{"formula": "N on O's site in amorphous In-Ga-Zn oxide (In:Ga:Zn = 10:1:1)", "case": "at an O site originally bonded to In at 2.15 Å, In at 2.15 Å, In at 2.21 Å, In at 2.21 Å", "xc": "HISS", "remark": "a learned potential made the glass; not checked against measurements, and a related check on crystals missed; a single hole may be bound too weakly; one site in one model", "effective U parameter (correlation energy) [eV]": 0.05}
{"formula": "amorphous gallium zinc oxide (Ga:Zn = 2:1) with self-trapped holes forming a peroxide defect of charge +2", "case": "on atoms up to a few Å from a valence-band-edge O atom initially bound to Ga at 1.86 Å and to Zn at 1.88 and 2.00 Å", "xc": "r²SCAN", "remark": "a learned potential made the glass; not checked against measurements, and a related check on crystals missed; a single hole may be bound too weakly; one site in one model; includes a lasting rearrangement of the glass; a lower form of another sort isn't counted; the holes would rather be in the valence band", "effective U parameter (correlation energy) [eV]": 0.40}
{"formula": "nitrogen substituting for oxygen in amorphous indium gallium zinc oxide (In:Ga:Zn = 1:4:1)", "case": "on the O site with neighbors Zn (1.96 Å), Zn (1.98 Å), Ga (2.02 Å) and In (2.17 Å) in the pristine host", "xc": "r²SCAN", "remark": "a learned potential made the glass; not checked against measurements, and a related check on crystals missed; a single hole may be bound too weakly; one site in one model; includes a lasting rearrangement of the glass", "effective U parameter (correlation energy) [eV]": -0.36}
{"formula": "O_i in low-density a-InGaZnO₄ (ρ = 5.24 g/cm³)", "case": "site whose relaxed q = 0 state is a peroxy group, bonds in Å: first O to Zn 2.11 and In 2.21, second O to Ga 1.90 and In 2.25", "xc": "DD-PBE0", "remark": "a learned potential made the glass; not checked against measurements, and a related check on crystals missed; a single hole may be bound too weakly; one site in one model", "effective U parameter (correlation energy) [eV]": -0.39}